- Hf4CuZn intermetallic [P4/mmm]: MACE-MPA-0 (machine-learned potential) (remark: without LO-TO splitting) maximum zone-center phonon frequency (no LO-TO splitting) 153 1/cm
- Fe5Co4Ni intermetallic [P4/m]: SevenNet-0 (machine-learned potential) (remark: doubtful: it relaxed to a cell whose proportions differ from the given one's by over 8%; without LO-TO splitting) maximum zone-center phonon frequency (no LO-TO splitting) 241 1/cm
- Ta6W5Mo intermetallic [Immm]: r2SCAN meta-GGA (remark: without LO-TO splitting) maximum zone-center phonon frequency (no LO-TO splitting) 224 1/cm
- RhNiAl2 intermetallic [Fm-3m]: DFT (PBEsol) (remark: without LO-TO splitting) maximum zone-center phonon frequency (no LO-TO splitting) 335 1/cm
- FeIr2Ni [I-4m2]: SevenNet-l3i5 (machine-learned potential) (remark: without LO-TO splitting) maximum zone-center phonon frequency (no LO-TO splitting) 249 1/cm
- HfTiV2O8 [Cmmm]: DFT (PBEsol) (remark: without LO-TO splitting) maximum zone-center phonon frequency (no LO-TO splitting) 775 1/cm
- Zr3Ni intermetallic [Cmcm]: DFT (PBEsol) (remark: without LO-TO splitting) maximum zone-center phonon frequency (no LO-TO splitting) 219 1/cm
- magnesium scandium nitride Mg2Sc6N [Fm-3m]: DFT (PBEsol) (remark: without LO-TO splitting) maximum zone-center phonon frequency (no LO-TO splitting) 415 1/cm
- Ta4SiSe8 [F-43m]: PET-MAD-S 1.6 (machine-learned potential) (remark: without LO-TO splitting) maximum zone-center phonon frequency (no LO-TO splitting) 335 1/cm
- Mg2La3Ag intermetallic [P4/mmm]: DFT (PBEsol) (remark: without LO-TO splitting) maximum zone-center phonon frequency (no LO-TO splitting) 204 1/cm
- NbV4Fe5 intermetallic [P4/mmm]: PET-OMat-S (machine-learned potential) (remark: without LO-TO splitting) maximum zone-center phonon frequency (no LO-TO splitting) 319 1/cm
- Hg2Zn3S4Se [I-4m2]: Stillinger-Weber (force field) (remark: without LO-TO splitting) maximum zone-center phonon frequency (no LO-TO splitting) 440 1/cm
- Sr2Ca3Zn2 intermetallic [C2/m]: PET-MAD-S 1.6 (machine-learned potential) (remark: without LO-TO splitting) maximum zone-center phonon frequency (no LO-TO splitting) 155 1/cm
- Nb4AlC2P [P-6m2]: SevenNet-0 (machine-learned potential) (remark: without LO-TO splitting) maximum zone-center phonon frequency (no LO-TO splitting) 552 1/cm
- MgCd3Se3Te [P3m1]: MACE-MPA-0 (machine-learned potential) (remark: without LO-TO splitting) maximum zone-center phonon frequency (no LO-TO splitting) 233 1/cm
- Ni2AuIn4 intermetallic [R-3m]: PET-OMat-S (machine-learned potential) (remark: without LO-TO splitting) maximum zone-center phonon frequency (no LO-TO splitting) 180 1/cm